Simulation summary

Q: What does r²SCAN give for SrSO₃ (Pnma)?
A: The ⟨V_Bader⟩(Sr) is 16.6 Å^3, the ⟨V_Bader⟩(S) is 10.1 Å^3 and the ⟨V_Bader⟩(O) is 14.7 Å^3.